Simulation summary

| formula | space group | theory | remark | alloy formation enthalpy from the Fm-3m parent compounds Mg2Si and Ca2Si [meV/atom] |
|---|---|---|---|---|
| Ca7MgSi4 | P-43m | r²SCANh | doubtful: it includes the strain energy of another functional's geometry | 20.46 |
| Ca5Mg3Si4 | P-43m | DFT (LDA) | doubtful: it includes the strain energy of another functional's geometry | -31.34 |